GFN1-xTB (tight binding) predicts that AlB3N4 (#8) (+0.8% uniaxial strain along [100]) (remark: doubtful: it relaxed to a cell whose proportions differ from the given one's by over 8%) has an atomic volume of 9.5 Å3/atom. PET-MAD-S 1.6+D3(BJ) (machine-learned potential) gives SrRu2O6 (#162) an atomic volume of 13.4 Å3/atom. rSCAN gives FeGaSn (#216) (remark: not the ground state; doubtful) an atomic volume of 17.2 Å3/atom. HSE06 hybrid DFT gives Mn6N (#162) (-1.6% biaxial strain in the (0001) plane) an atomic volume of 9.3 Å3/atom.